Simulation summary

Q: What does DFT (LDA) give for Ge2SeTe in Pmn21?
A: The electron effective mass m* is 0.32 mₑ.

Q: What does DFT (r2SCAN) give for tetragonal ordered Ge0.5Sn0.5S0.5Te0.5 in #123 (at 4 GPa)?
A: The mean atomic volume is 24.7 Å^3/atom.

Task: estimate the DFT (LDA) result for zinc-blende CdS (remark: doubtful: it includes the strain energy of another functional's geometry).
Answer: relative energy vs. the wurtzite polymorph 0.55 meV atom⁻¹

Task: estimate the DFT (PBE) result for rhombohedral ordered Sc0.75In0.25N in #166.
Answer: calculated density 5.328 g/cm³, average nearest-neighbor distance 2.270 angstrom, unit cell dimension a 3.240 angstrom, unit cell dimension c 31.45 angstrom and average In-site bond length (6 nearest neighbors) 2.331 angstrom

Q: What does PET-MAD-S 1.6+D3(BJ) (machine-learned potential) give for trigonal In2GaAl3N6 in #159?
A: The longitudinal wave speed cL in a polycrystal is 7.685 km/s, the vt (polycrystal) is 4.225 km/s and the Debye temperature from elastic constants is 611.0 K.

Q: What does MACE-MPA-0 (machine-learned potential) give for cubic LiCaHfNbO6 in #216?
A: The mean atomic volume is 13.3 Å^3/atom.

Task: estimate the MACE-MPA-0 (machine-learned potential) result for orthorhombic VNbO4 in #65 (+1.2% biaxial strain in the (001) plane).
Answer: elastic strain energy 2.549 meV atom⁻¹ and direction-averaged in-plane stress σip (positive for tension) 2.906 GPa

Task: estimate the DFT (r2SCAN) result for Ag3CuIn4 in Pmm2 (+0.75% biaxial strain in the (001) plane).
Answer: longest In–X distance (X = first-shell neighbor) 3.362 angstrom and out-of-plane strain normal to (001) -1.421 %

Task: estimate the DFT (PBE) result for Mg4CI4 in I4/mmm (remark: doubtful: it includes the strain energy of another functional's geometry).
Answer: formation energy -0.31 eV/atom

Q: What does PBE+U give for trigonal Rb2Sb2Ni2O7 in #164?
A: The net magnetization is 0.00 μ_B/atom.

Task: estimate the DFT (PBEsol) result for rhombohedral NaICl2 in #166 (remark: without LO-TO splitting).
Answer: highest optical phonon frequency at Γ 257 cm-1

Q: What does PBE+D3(BJ) give for trigonal ordered GaSe0.875S0.125 in #156 (at 1 GPa)?
A: The mean atomic volume is 23.5 Å^3/atom.